With HSE06, we obtain for Cu2ZnSnSe4 (I-42m) a magnetization M of 0.0 μB per atom.
Calculations on Pd3Te (I4/mmm) with r²SCAN yield a magnetization M of 0.0 μB per atom.
Calculations on Na2SrBr4 (Pbam) with r²SCAN yield a magnetization M of 0.0 μB per atom.
Calculations on LaCuGeO (P4/nmm) with r²SCAN yield a magnetization M of 0.0 μB per atom.